DFT results

Crystal  Symmetry  Case  Method  Energy relative to the unstrained cell [meV/atom]  Mean in-plane stress, positive in tension [GPa]
Zn2GaPN4  I-4  +3% biaxial strain in the (001) plane  DFT (PBEsol)  13.74  6.724